{"formula": "ZnAgSrBa", "sg": "F-43m", "xc": "DFT-r2SCAN", "lightness (L*)": 70, "CIELAB red-green coordinate a*": 7, "colour coordinate b*": -8, "CIELAB chroma": 11}
{"formula": "Hf5ZrZn6", "sg": "Immm", "xc": "DFT-r2SCAN", "lightness (L*)": 80, "CIELAB red-green coordinate a*": -2, "colour coordinate b*": 1, "CIELAB chroma": 2}